Simulation summary

When F replacing O adjacent to Mg replacing Al in θ-alumina (charge -1, spin 1/2, on the O site with 3 Al at a mean 1.83 Å and the Al site with 6 O at a mean 1.93 Å, about C1 symmetry, nucleus: O with 4 Al at 1.80 to 1.98 Å, 1.8 Å from the atom with the most spin) is calculated with DD-PBE0 on HSE06 geometries (remark: this charge is never the stable one), the Fermi contact hyperfine coupling a_iso of ¹⁷O is -77.7 MHz, the electron–nuclear dipolar coupling constant T for ¹⁷O (A∥ = A_iso + 2T) is -5.40 MHz, the ¹⁷O quadrupole coupling constant is -0.41 MHz and the ∫(ρ↑ − ρ↓) dV over the atom's Voronoi cell is 0.048 electrons. When Al on Zr's site next to interstitial H in monoclinic ZrO2 [P21/c] (charge +1, spin 1/2, about C1 symmetry, nucleus: O with 3 Zr at 2.14 to 2.23 Å, with the most spin) is calculated with DD-PBE0 on HSE06 geometries (remark: a lower, rearranged state exists), the Fermi contact hyperfine coupling a_iso of ¹⁷O is -47.0 MHz, the electron–nuclear dipolar coupling constant T for ¹⁷O (A∥ = A_iso + 2T) is -115 MHz, the ¹⁷O quadrupole coupling constant is -12.2 MHz and the ∫(ρ↑ − ρ↓) dV over the atom's Voronoi cell is 0.743 electrons. When Al replacing Si adjacent to P replacing Si in zircon-type hafnium silicate (charge -1, spin 1/2, about C1 symmetry, nucleus: O with 1 P at 1.68 Å and 2 Hf at 2.12 to 2.20 Å, 1.68 Å from the atom with the most spin) is calculated with DD-PBE0 on HSE06 geometries (remark: this charge is never the stable one), the Fermi contact hyperfine coupling a_iso of ¹⁷O is -145 MHz, the electron–nuclear dipolar coupling constant T for ¹⁷O (A∥ = A_iso + 2T) is -27.7 MHz, the ¹⁷O quadrupole coupling constant is -4.30 MHz and the ∫(ρ↑ − ρ↓) dV over the atom's Voronoi cell is 0.172 electrons. We ran HSE06 on Ga replacing In adjacent to Zn replacing In in cubic indium oxide (charge 0, spin 1/2, on the In site with 6 O at a mean 2.18 Å and the In site with 6 O at a mean 2.19 Å, about C1 symmetry, nucleus: O with 1 Ga at 1.97 Å and 2 In at 2.20 to 2.23 Å, 2.74 Å from the atom with the most spin) (remark: a lower, rearranged state exists) and found that its Fermi contact hyperfine coupling a_iso of ¹⁷O is -8.01 MHz, its electron–nuclear dipolar coupling constant T for ¹⁷O (A∥ = A_iso + 2T) is -9.27 MHz, its ¹⁷O quadrupole coupling constant is -2.55 MHz, its quadrupolar asymmetry parameter η_Q is 0.80, its ∫(ρ↑ − ρ↓) dV over the atom's Voronoi cell is 0.052 electrons and its local s-channel spin population (PAW-sphere projection) is 0.001 electrons. We ran PBEsol on HSE06 geometries on In replacing Ga adjacent to Mg replacing Ga in monoclinic gallium oxide (charge 0, spin 1/2, on the Ga site with 6 O at a mean 2.00 Å and the Ga site with 6 O at a mean 2.00 Å, about C1 symmetry, nucleus: O with 2 Ga at 1.80 to 1.82 Å and 1 Mg at 1.97 Å, 2.87 Å from the atom with the most spin) and found that its Fermi contact hyperfine coupling a_iso of ¹⁷O is -5.90 MHz, its electron–nuclear dipolar coupling constant T for ¹⁷O (A∥ = A_iso + 2T) is -14.4 MHz, its ¹⁷O quadrupole coupling constant is 4.14 MHz and its ∫(ρ↑ − ρ↓) dV over the atom's Voronoi cell is 0.092 electrons. When W replacing Hf adjacent to the O vacancy in HfZrO4 (HZO) [Pc, #7] (polar orthorhombic phase, Hf and Zr in alternate (001) planes, charge +3, spin 1/2, on the O site with 2 Hf and 2 Zr at a mean 2.19 Å, about C1 symmetry, nucleus: O with 1 W at 1.81 Å, 1 Hf at 2.38 Å and 1 Zr at 2.40 Å, 1.81 Å from the atom with the most spin) is calculated with PBEsol on HSE06 geometries, the Fermi contact hyperfine coupling a_iso of ¹⁷O is 1.65 MHz, the electron–nuclear dipolar coupling constant T for ¹⁷O (A∥ = A_iso + 2T) is -1.71 MHz and the ∫(ρ↑ − ρ↓) dV over the atom's Voronoi cell is -0.001 electrons. We ran r²SCAN on HSE06 geometries on Ag replacing Hf in monoclinic hafnium oxide [P2_1/c, #14] (charge +2, spin 1/2, about C1 symmetry, nucleus: O with 1 Ag at 2.02 Å and 2 Hf at 2.16 to 2.22 Å, 2.63 Å from the atom with the most spin) (remark: in a test radical the isotropic part was over 25% off the all-electron value) and found that its Fermi contact hyperfine coupling a_iso of ¹⁷O is -9.63 MHz and its electron–nuclear dipolar coupling constant T for ¹⁷O (A∥ = A_iso + 2T) is -8.64 MHz. When Al on Y's site next to a vacancy of O in cubic Y2O3 [Ia-3] (charge -1, spin 1/2, on the Y site with 6 O at a mean 2.28 Å, about C1 symmetry, nucleus: O with 4 Y at 2.25 to 2.34 Å, 4.35 Å from the atom with the most spin) is calculated with HSE06, the Fermi contact hyperfine coupling a_iso of ¹⁷O is -7.03 MHz, the electron–nuclear dipolar coupling constant T for ¹⁷O (A∥ = A_iso + 2T) is -1.35 MHz, the ¹⁷O quadrupole coupling constant is -0.83 MHz, the quadrupolar asymmetry parameter η_Q is 0.56, the ∫(ρ↑ − ρ↓) dV over the atom's Voronoi cell is 0.027 electrons and the local s-channel spin population (PAW-sphere projection) is 0.001 electrons. We ran DD-PBE0 on HSE06 geometries on Y replacing Ge in α-quartz germanium dioxide [P3_121, #152] (charge +2, spin 3/2, about C1 symmetry, nucleus: O with 1 Ge at 1.79 Å, with the most spin) (remark: a lower, rearranged state exists; a state with opposed spins is lower; the ground state is unsure) and found that its Fermi contact hyperfine coupling a_iso of ¹⁷O is -16.3 MHz, its electron–nuclear dipolar coupling constant T for ¹⁷O (A∥ = A_iso + 2T) is -45.7 MHz, its ¹⁷O quadrupole coupling constant is -14.9 MHz and its ∫(ρ↑ − ρ↓) dV over the atom's Voronoi cell is 0.997 electrons. We ran HSE06 on Cu replacing Zn adjacent to In replacing Zn in zincite (zinc oxide) (charge +1, spin 1/2, about C1 symmetry, nucleus: O with 4 Zn at 1.96 to 1.97 Å, 5.03 Å from the atom with the most spin) and found that its Fermi contact hyperfine coupling a_iso of ¹⁷O is -1.19 MHz, its electron–nuclear dipolar coupling constant T for ¹⁷O (A∥ = A_iso + 2T) is -0.52 MHz, its ¹⁷O quadrupole coupling constant is -0.41 MHz, its quadrupolar asymmetry parameter η_Q is 0.15, its ∫(ρ↑ − ρ↓) dV over the atom's Voronoi cell is 0.003 electrons and its p-projected spin magnetization within the atom's PAW sphere is 0.002 electrons. We ran r²SCAN on HSE06 geometries on B replacing Mg adjacent to Na replacing Mg in periclase (magnesium oxide) (charge +1, spin 1/2, about C1 symmetry, nucleus: O with 4 Mg at 2.02 to 2.15 Å and 1 Na at 2.27 Å, with the most spin) (remark: in a test radical the isotropic part was over 25% off the all-electron value) and found that its Fermi contact hyperfine coupling a_iso of ¹⁷O is -72.6 MHz and its electron–nuclear dipolar coupling constant T for ¹⁷O (A∥ = A_iso + 2T) is -97.8 MHz. We ran PBEsol on HSE06 geometries on Al replacing La adjacent to N replacing O in hexagonal lanthanum oxide [P-3m1, #164] (charge 0, spin 1/2, on the O site with 6 La at a mean 2.73 Å, about Cs symmetry, nucleus: O with 4 La at 2.34 to 2.41 Å, 3.0 Å from the atom with the most spin, mean of 2 alike) (remark: this charge is never the stable one) and found that its Fermi contact hyperfine coupling a_iso of ¹⁷O is 0.01 MHz, its electron–nuclear dipolar coupling constant T for ¹⁷O (A∥ = A_iso + 2T) is -1.15 MHz, its ¹⁷O quadrupole coupling constant is 0.31 MHz and its ∫(ρ↑ − ρ↓) dV over the atom's Voronoi cell is 0.006 electrons. We ran PBEsol on HSE06 geometries on Ge replacing Si adjacent to Sn replacing Si in α-quartz silica [P3_221, #154] (charge -1, spin 1/2, about C1 symmetry, nucleus: O with 1 Si at 1.58 Å and 1 Sn at 1.98 Å, 1.98 Å from the atom with the most spin) (remark: a lower, rearranged state exists) and found that its Fermi contact hyperfine coupling a_iso of ¹⁷O is -45.9 MHz, its electron–nuclear dipolar coupling constant T for ¹⁷O (A∥ = A_iso + 2T) is -3.32 MHz, its ¹⁷O quadrupole coupling constant is -4.90 MHz and its ∫(ρ↑ − ρ↓) dV over the atom's Voronoi cell is 0.025 electrons. We ran HSE06 on N on O's site next to N on O's site in rutile SnO2 [P42/mnm] (charge 0, spin 1, about C2h symmetry, nucleus: O with 3 Sn at 2.06 to 2.07 Å, 2.93 Å from the atom with the most spin, mean of 4 alike) and found that its Fermi contact hyperfine coupling a_iso of ¹⁷O is -1.31 MHz, its electron–nuclear dipolar coupling constant T for ¹⁷O (A∥ = A_iso + 2T) is -1.24 MHz, its ¹⁷O quadrupole coupling constant is 6.49 MHz, its quadrupolar asymmetry parameter η_Q is 0.08, its ∫(ρ↑ − ρ↓) dV over the atom's Voronoi cell is 0.012 electrons and its p-projected spin magnetization within the atom's PAW sphere is 0.010 electrons. We ran r²SCAN on HSE06 geometries on La replacing Zr adjacent to N replacing O in zircon (ZrSiO4) (charge +1, spin 1/2, about C1 symmetry, nucleus: O with 1 Si at 1.61 Å, 1 Zr at 2.17 Å and 1 La at 2.29 Å, 4.84 Å from the atom with the most spin) (remark: a lower, rearranged state exists; in a test radical the isotropic part was over 25% off the all-electron value) and found that its Fermi contact hyperfine coupling a_iso of ¹⁷O is -4.92 MHz and its electron–nuclear dipolar coupling constant T for ¹⁷O (A∥ = A_iso + 2T) is -1.47 MHz. We ran DD-PBE0 on HSE06 geometries on Cr replacing Ti in rutile titanium dioxide (charge 0, spin 1, about C2 symmetry, nucleus: O with 1 Cr at 1.76 Å and 2 Ti at 2.09 Å, 1.76 Å from the atom with the most spin) and found that its Fermi contact hyperfine coupling a_iso of ¹⁷O is 6.61 MHz, its electron–nuclear dipolar coupling constant T for ¹⁷O (A∥ = A_iso + 2T) is 8.81 MHz, its ¹⁷O quadrupole coupling constant is 2.54 MHz and its ∫(ρ↑ − ρ↓) dV over the atom's Voronoi cell is -0.078 electrons. We ran r²SCAN on HSE06 geometries on Ir replacing Ti in antiferrodistortive strontium titanate (charge +2, spin 3/2, about C1 symmetry, nucleus: O with 2 Ti at 1.87 to 2.05 Å and 2 Sr at 2.67 to 2.69 Å, 4.28 Å from the atom with the most spin, mean of 2 alike) (remark: some of the distortion may be the host's own; in a test radical the isotropic part was over 25% off the all-electron value) and found that its Fermi contact hyperfine coupling a_iso of ¹⁷O is -0.70 MHz and its electron–nuclear dipolar coupling constant T for ¹⁷O (A∥ = A_iso + 2T) is -0.75 MHz.